First-principles data

Formula, Case, Functional, Remark, "Al 2p3/2 binding energy (referenced to the vacuum level of the adsorbate-free surface, calibrated to one measured line) [eV]"
"Al2O3(0001) (α phase, clean surface)", "surface Al atom (bonded to 3 O, and to F of the adsorbate; 0.3 Å above the adsorbate-free surface's top heavy atom) beside intact adsorbed XeF2, adsorbed at a surface density of 0.73 × 10¹⁴ per cm²", HSE06 ΔSCF on r2SCAN+rVV10 geometries, "its lab check passed, but had no case like this; its calibration, in a metal, may not carry over; at best metastable, as a reacted form is lower", 78.48